DFT results

Compound, Symmetry, System, Method, Surface energy [J/m²]
IrVO5, C2/c, (11-1) surface, r2SCAN, 0.77